At the r2SCAN+rVV10 level, the ligand transfer O* + NbF5 → O-NbF4* + F*, which hands F to a top Mg atom (originally bonded to 5 O) on bare MgO(100) (1.41 nm² cell) (remark: not checked against measurements) shows an adsorption energy of the unreacted molecule (negative = exothermic) of -3.21 eV and an energy of the product relative to the separated reactants of -0.52 eV.

At the ωB97M-V//ωB97X-D3(BJ) level, the Ir(PF₃)₂ + H⁺ + 2e⁻ channel in the electron ionization of gas-phase IrH(PF₃)₂ (remark: not checked against measurements) shows a 0 K thermochemical threshold energy of 16.71 eV.